Calculated properties

PET-MAD-S 1.6 (machine-learned potential) predicts that PtRh₃ (I4/mmm) has a formation enthalpy of -0.07 eV atom⁻¹.

HSE06+D3 predicts that In₂H₂SeS (P-1) (2 + 2 superlattice) has a mean S–neighbor distance (3 nearest neighbors) of 2.537 Å.

GGA-PBEsol gives ZrNiAuSi2 (I-4m2) a V/N of 15.0 Å³ per atom.

PET-OMAD-S (machine-learned potential) predicts that IrCu₃ (P6₃/mmc) has a bulk modulus B of 213 GPa.